Computed values

## GaN, aluminum dopant on a gallium site next to a calcium dopant on a gallium site (AlGa–CaGa), charge 0, spin 1/2, about C1 symmetry, nucleus: Ga with 4 N at 1.93 to 1.95 Å, 3.38 Å from the atom with the most spin
DFT-HSE06 results
remark: the isotropic part lacks core polarization
isotropic ⁶⁹Ga hyperfine coupling a: -11.3 MHz
axial ⁶⁹Ga hyperfine coupling b (A∥ = a + 2b): 0.53 MHz